First-principles data

According to HSE06 hybrid DFT, the Ga_Ca defect in orthorhombic CaGa2S4 in Fddd (8a site at (0.12, 0.12, 0.12)) has a (0/1+) CTL above the VBM of 1.45 eV, a donor ionization energy (0/1+) of 2.50 eV, an acceptor ionization energy (1-/0) of 1.46 eV and a (1-/0) CTL below the CBM of 2.49 eV. At the HSE06 hybrid DFT level, S on F's site in ZnTaO3F in P-1 (remark: further charges may be stable) shows a (1+/3+) CTL above the VBM of 2.63 eV, a (1+/3+) CTL below the CBM of 3.35 eV, a (0/1+) CTL above the VBM of 2.70 eV, a donor ionization energy (0/1+) of 3.27 eV, an acceptor ionization energy (1-/0) of 2.71 eV and a (1-/0) CTL below the CBM of 3.26 eV.